DFT (r2SCAN) predicts that Sc4Zn3Al [R-3m, no. 166] has an elongation of the crystal's equilibrium form of 1.01, a flatness of the equilibrium crystal habit of 1, an area-weighted mean surface energy from the Wulff construction of 1.51 J/m^2, a formation energy of a 5 nm nanoparticle of -0.208 eV/atom and a sphericity of the equilibrium crystal shape of 0.96.

r2SCAN+rVV10 predicts that B2 ScZn has an elongation of the crystal's equilibrium form of 1, a flatness of the equilibrium crystal habit of 1, a surface area fraction of the dominant form on the equilibrium crystal shape of 53 %, an area-weighted mean surface energy from the Wulff construction of 1.693 J/m^2, a formation energy of a 5 nm nanoparticle of -0.168 eV/atom and a sphericity of the equilibrium crystal shape of 0.97.

DFT (r2SCAN) predicts that Sr3Mn2O7 [I4/mmm, no. 139] has an elongation of the crystal's equilibrium form of 1, a flatness of the equilibrium crystal habit of 1.72, a surface area fraction of the dominant form on the equilibrium crystal shape of 47 %, a formation energy of a 5 nm nanoparticle of -2.605 eV/atom and a {001} Wulff area fraction of 47.1 %.

DFT (r2SCAN) gives Ti9C4O2 [P-3c1, no. 165] an elongation of the crystal's equilibrium form of 1, a flatness of the equilibrium crystal habit of 1.05, a surface area fraction of the dominant form on the equilibrium crystal shape of 48 %, an area-weighted mean surface energy from the Wulff construction of 2.203 J/m^2, a formation energy of a 5 nm nanoparticle of -1.104 eV/atom and a sphericity of the equilibrium crystal shape of 0.96.

r2SCAN+rVV10 predicts that η6-Cu5Sn4 has an elongation of the crystal's equilibrium form of 1.05, a flatness of the equilibrium crystal habit of 1, a surface area fraction of the dominant form on the equilibrium crystal shape of 20 %, an area-weighted mean surface energy from the Wulff construction of 1.043 J/m^2, a formation energy of a 5 nm nanoparticle of 0.141 eV/atom and a sphericity of the equilibrium crystal shape of 0.96.

DFT (r2SCAN) gives TaWRe2 [Fm-3m] an elongation of the crystal's equilibrium form of 1, a flatness of the equilibrium crystal habit of 1, an area-weighted mean surface energy from the Wulff construction of 3.22 J/m^2, a formation energy of a 5 nm nanoparticle of 0.181 eV/atom and a sphericity of the equilibrium crystal shape of 0.95.

r2SCAN+rVV10 predicts that Ta6S [P-1, no. 2] has an elongation of the crystal's equilibrium form of 1.07, a flatness of the equilibrium crystal habit of 1.092, a surface area fraction of the dominant form on the equilibrium crystal shape of 20 %, an area-weighted mean surface energy from the Wulff construction of 2.57 J/m^2, a formation energy of a 5 nm nanoparticle of 0.019 eV/atom and a sphericity of the equilibrium crystal shape of 0.95.

DFT (r2SCAN) gives Fe7Ni [Im-3m, no. 229] an elongation of the crystal's equilibrium form of 1, a flatness of the equilibrium crystal habit of 1, an area-weighted mean surface energy from the Wulff construction of 2.576 J/m^2, a formation energy of a 5 nm nanoparticle of 0.184 eV/atom and a sphericity of the equilibrium crystal shape of 0.98.

r2SCAN+rVV10 gives zinc-blende mercury selenide an elongation of the crystal's equilibrium form of 1, a flatness of the equilibrium crystal habit of 1, a surface area fraction of the dominant form on the equilibrium crystal shape of 54 %, an area-weighted mean surface energy from the Wulff construction of 0.28 J/m^2, a formation energy of a 5 nm nanoparticle of -0.164 eV/atom and a sphericity of the equilibrium crystal shape of 0.938.

DFT (r2SCAN) predicts that NbSi [Cmcm, no. 63] has an elongation of the crystal's equilibrium form of 1.22, a flatness of the equilibrium crystal habit of 1.06, a surface area fraction of the dominant form on the equilibrium crystal shape of 81 %, an area-weighted mean surface energy from the Wulff construction of 1.462 J/m^2, a formation energy of a 5 nm nanoparticle of -0.414 eV/atom and a sphericity of the equilibrium crystal shape of 0.86.

DFT (r2SCAN) predicts that TiRuO4 [Cmmm, no. 65] has an elongation of the crystal's equilibrium form of 1.39, a flatness of the equilibrium crystal habit of 1.27, a surface area fraction of the dominant form on the equilibrium crystal shape of 34 %, an area-weighted mean surface energy from the Wulff construction of 1.214 J/m^2 and a formation energy of a 5 nm nanoparticle of -2.088 eV/atom.

r2SCAN+rVV10 gives Chevrel-phase Mo3S4 an elongation of the crystal's equilibrium form of 1.01, a flatness of the equilibrium crystal habit of 1, an area-weighted mean surface energy from the Wulff construction of 0.673 J/m^2, a formation energy of a 5 nm nanoparticle of -0.678 eV/atom and a sphericity of the equilibrium crystal shape of 0.90.

r2SCAN+rVV10 gives Ti5Ga3 [P63/mcm, no. 193] an elongation of the crystal's equilibrium form of 1, a flatness of the equilibrium crystal habit of 1.13, a surface area fraction of the dominant form on the equilibrium crystal shape of 37 %, an area-weighted mean surface energy from the Wulff construction of 2.179 J/m^2, a formation energy of a 5 nm nanoparticle of -0.220 eV/atom and a sphericity of the equilibrium crystal shape of 0.98.

DFT (r2SCAN) gives Zr2Zn2In [Cmmm, no. 65] an elongation of the crystal's equilibrium form of 1.09, a flatness of the equilibrium crystal habit of 1.027, a surface area fraction of the dominant form on the equilibrium crystal shape of 38 %, an area-weighted mean surface energy from the Wulff construction of 1.61 J/m^2, a formation energy of a 5 nm nanoparticle of -0.172 eV/atom and a sphericity of the equilibrium crystal shape of 0.94.

DFT (r2SCAN) predicts that Pd16B3 [C2/c] has an elongation of the crystal's equilibrium form of 1.02, a flatness of the equilibrium crystal habit of 1.007, a surface area fraction of the dominant form on the equilibrium crystal shape of 17 %, an area-weighted mean surface energy from the Wulff construction of 1.65 J/m^2, a formation energy of a 5 nm nanoparticle of -0.040 eV/atom and a sphericity of the equilibrium crystal shape of 0.97.

DFT (r2SCAN) predicts that ZnTeO4 [P21/c] has an elongation of the crystal's equilibrium form of 1.54, a flatness of the equilibrium crystal habit of 1.02, a surface area fraction of the dominant form on the equilibrium crystal shape of 29 %, an area-weighted mean surface energy from the Wulff construction of 1.127 J/m^2, a formation energy of a 5 nm nanoparticle of -1.151 eV/atom and a sphericity of the equilibrium crystal shape of 0.92.

DFT (r2SCAN) gives TaRhSi [Pnma, no. 62] an elongation of the crystal's equilibrium form of 1.01, a flatness of the equilibrium crystal habit of 1.03, a surface area fraction of the dominant form on the equilibrium crystal shape of 41 %, an area-weighted mean surface energy from the Wulff construction of 2.586 J/m^2, a formation energy of a 5 nm nanoparticle of -0.594 eV/atom and a sphericity of the equilibrium crystal shape of 0.95.

r2SCAN+rVV10 gives Al2SbAs [P-4m2] an elongation of the crystal's equilibrium form of 1, a flatness of the equilibrium crystal habit of 1.01, a surface area fraction of the dominant form on the equilibrium crystal shape of 64 %, an area-weighted mean surface energy from the Wulff construction of 0.82 J/m^2, a formation energy of a 5 nm nanoparticle of -0.212 eV/atom and a sphericity of the equilibrium crystal shape of 0.92.

DFT (r2SCAN) gives Zr9C2N4 [P-3c1, no. 165] an elongation of the crystal's equilibrium form of 1, a flatness of the equilibrium crystal habit of 1.01, an area-weighted mean surface energy from the Wulff construction of 1.953 J/m^2, a formation energy of a 5 nm nanoparticle of -1.067 eV/atom and a sphericity of the equilibrium crystal shape of 0.96.

DFT (r2SCAN) predicts that Ti2NbSn [Cmcm] has an elongation of the crystal's equilibrium form of 1.11, a flatness of the equilibrium crystal habit of 1.08, a surface area fraction of the dominant form on the equilibrium crystal shape of 32 %, an area-weighted mean surface energy from the Wulff construction of 1.81 J/m^2, a formation energy of a 5 nm nanoparticle of -0.099 eV/atom and a sphericity of the equilibrium crystal shape of 0.94.

DFT (r2SCAN) predicts that Tl2Ba2CaCu2O8 (Tl-2212) [I4/mmm, no. 139] (remark: with most of the surface rearranged) has an elongation of the crystal's equilibrium form of 1.08, a flatness of the equilibrium crystal habit of 1, a surface area fraction of the dominant form on the equilibrium crystal shape of 66 %, an area-weighted mean surface energy from the Wulff construction of 0.742 J/m^2, a formation energy of a 5 nm nanoparticle of -1.592 eV/atom and a sphericity of the equilibrium crystal shape of 0.95.

r2SCAN+rVV10 gives La3HgO [Imma] an elongation of the crystal's equilibrium form of 1.04, a flatness of the equilibrium crystal habit of 1.01, a surface area fraction of the dominant form on the equilibrium crystal shape of 17 %, an area-weighted mean surface energy from the Wulff construction of 1.101 J/m^2, a formation energy of a 5 nm nanoparticle of -1.306 eV/atom and a sphericity of the equilibrium crystal shape of 0.96.

DFT (r2SCAN) predicts that Ta3Au2N [P4132, no. 213] has an elongation of the crystal's equilibrium form of 1, a flatness of the equilibrium crystal habit of 1, an area-weighted mean surface energy from the Wulff construction of 2.19 J/m^2, a formation energy of a 5 nm nanoparticle of -0.288 eV/atom and a sphericity of the equilibrium crystal shape of 0.98.

DFT (r2SCAN) gives Sc5O [C2/c, no. 15] an elongation of the crystal's equilibrium form of 1.03, a flatness of the equilibrium crystal habit of 1.036, a surface area fraction of the dominant form on the equilibrium crystal shape of 17 %, an area-weighted mean surface energy from the Wulff construction of 1.25 J/m^2, a formation energy of a 5 nm nanoparticle of -0.781 eV/atom and a sphericity of the equilibrium crystal shape of 0.96.